Simulation summary

With HSE06-D3(BJ)//r²SCAN+rVV10, we obtain for the reaction O-H* + RuO4 → O-RuO3(OH)* at a full inhibitor layer of pivalic acid (bound by tBuCOOH + OH* → C5H9O2* + H2O; 2.8 per nm²), less one molecule per cell, on a-SiO2 slab with 4.1 surface OH per nm² (supercell area of 1.45 nm²) (remark: not checked against measurements; its electronic state is in doubt; one patch of a glass that a learned potential made; the slab has a lower form) a reaction energy with the products still adsorbed, referenced to the separated reactants of 0.70 eV.
Calculations on the reaction Ti(N(CH3)2)2Cl* + AlH(CH3)2Cl* → TiH(N(CH3)2)2Cl* + Al(CH3)2Cl* on Al-terminated γ-TiAl(110) with RPBE//rev-vdW-DF2 (remark: this method puts whole depositions too far uphill; a bond is so stretched that an adsorbate may be little more than its pieces) yield an energy change of the surface reaction, each species adsorbed on its own of -0.41 eV.
With rev-vdW-DF2, we obtain for CCCC* → CCC* + C* on Si-terminated NiSi2(111) (remark: not checked against measurements; the surface itself rearranges) an energy change of the surface reaction, each species adsorbed on its own of 1.25 eV.
With HSE06-D3(BJ)//r²SCAN+rVV10, we obtain for the reaction O-H* + RuCpEt(CO)2 → O-Ru(C5H5)(CO)2* + C2H6 (RuCpEt(CO)2 = dicarbonyl(cyclopentadienyl)(ethyl)ruthenium) on (0001) surface of β-Si3N4 with 6.0 OH and 6.0 NH groups per square nanometre (supercell area of 1.50 nm²) (remark: not checked against measurements; the slab has a lower form) a reaction energy with the products still adsorbed, referenced to the separated reactants of -1.15 eV, a ΔE_rxn (separated reactants → separated products) of -0.86 eV and a ΔE_des (gaseous product) of 0.29 eV.
With optB88-vdW//rev-vdW-DF2, we obtain for the reaction CH2CH* → CH2* + CH* on Al-terminated RuAl(100) (remark: not checked against measurements) an energy change of the surface reaction, each species adsorbed on its own of 0.73 eV.
Calculations on the elementary step cyclo[C(CH2CH3)(O)CHCHCHCH]* → (EtCp)* + O* over Ru(10-15) with optB88-vdW//rev-vdW-DF2 (remark: not checked against measurements) yield an energy change of the surface reaction, each species adsorbed on its own of -1.36 eV.
With r²SCAN+rVV10//rev-vdW-DF2, we obtain for the reaction cyclo[C(CH2CH3)CH2CHCHCHCH]* → PhEt* + H* on Mo(111) (PhEt: ethylbenzene) (remark: not checked against measurements) an energy change of the surface reaction, each species adsorbed on its own of -0.67 eV.
Calculations on scission of SiCl2CH3* into SiClCH3* and Cl* on the (100) face of the δ phase of Ni2Si terminated by Ni (axes b < a < c) with r²SCAN+rVV10//rev-vdW-DF2 (remark: not checked against measurements) yield an energy change of the surface reaction, each species adsorbed on its own of -0.08 eV.